Computed values

RPBE run on AgAl₄ intermetallic (space group P-6m2, No. 187) finished: calculated band gap = 0.00 eV
r²SCAN run on NaCl-type potassium iodide, at 8 GPa finished: lattice constant a = 6.411 Å, density = 4.184 g/cm³, mean distance to the nearest neighbour = 3.206 Å, shortest distance from K to its first shell of neighbours = 3.206 Å, longest distance from K to its first shell of neighbours = 3.206 Å, change in volume = -26.21 %; vs observed: KI (B1, Fm-3m) at ambient pressure: density 3.13 g/cm³; KI (Fm-3m) at ambient pressure: a = 7.066 Å
LDA run on PdNi₉Al₂ intermetallic (space group P4/mmm, No. 123) finished: net magnetic moment = 0.20 μB/atom
GGA-PBEsol run on AlGa₂As₂Sb (space group P3m1, No. 156), +1% strain applied along the [11-20] axis finished: calculated band gap = 0.00 eV